- SnTi2Hf2S10, chlorine substituting for sulfur (next to 1 Sn and 2 Ti) in a sheet, sublattice concentration 1/30: HSE06 theoretical energy gap between occupied and unoccupied states 0.000 eV
- Sn2PtFeNb2 (space group I-42d, No. 122), neutral antisite niobium on the iron sublattice, supercell of 24 atoms: HISS (remark: doubtful: the moment doesn't fit the electron count, so bands are partly filled on this k-mesh) theoretical energy gap between occupied and unoccupied states 0.000 eV, M_tot per cell 2.75 μB, highest spin moment of any atom 2.419 μB